Calculations on Pt3Te2 (space group R32) with r2SCAN+SOC (remark: doubtful: it includes the strain energy of another functional's geometry) yield a formation energy of -0.20 eV/atom.

With HSE03, we obtain for CuPtZr4 (space group P4/mmm) a density of states within about 0.4 eV of the Fermi level of 0.565 states/eV per atom.

With optB88-vdW, we obtain for Ce substituting for Ti (12-fold site) in Ti5Se4 (space group I4/m) (1 in 15) a density of states within about 0.4 eV of the Fermi level of 0.745 states/eV per atom.

With DFT-HSE06, we obtain for the (110) face of Ni3Co2 (space group I4/mmm) (film 6.9 angstroms in thickness) (remark: doubtful: it includes the strain energy of another functional's geometry) a surface energy of 1.54 J/m2.